First-principles data

When HfAgAu (space group P4/mmm, #123) is calculated with r²SCAN, the plasma frequency is 2.80 eV, the rms electron group velocity at E_F is 4.25 ×10⁵ m/s, the product of resistivity and mean free path is 30.0 ×10⁻¹⁶ Ω m², the minimum plasma energy ħω_p is 1.48 eV, the highest plasma frequency ω_p in any direction is 3.27 eV and the ρλ product along the best axis is 22.4 ×10⁻¹⁶ Ω m².

We ran r²SCAN on HfPt₅Si (space group P4/mmm, #123) and found that its plasma frequency is 3.12 eV, its rms electron group velocity at E_F is 6.25 ×10⁵ m/s, its product of resistivity and mean free path is 38.6 ×10⁻¹⁶ Ω m², its minimum plasma energy ħω_p is 3.03 eV, its highest plasma frequency ω_p in any direction is 3.27 eV and its ρλ product along the best axis is 31.0 ×10⁻¹⁶ Ω m².